Computed values

MgCdZnTe3 (space group Imm2, no. 44); LDA; volume: 30.6 Å^3/atom
Ca2TiNbO6 (space group P4/mmm); MACE-MPA-0 (machine-learned potential); ΔE_f: -3.02 eV/atom
Fe2Co2Ni(001) slab (space group C2/m, no. 12), film thickness 16.4 Å; PBE; DOS near E_F (about ±0.2 eV): 1.049 states/eV per atom; spin polarisation of the electronic states near the Fermi level: -68.75 %; highest spin moment of any atom: 2.890 Bohr magnetons
ordered InP0.5Sb0.5 (space group P3m1, no. 156); r2SCAN (remark: doubtful); DOS near E_F (about ±0.4 eV): 0.039 states/eV per atom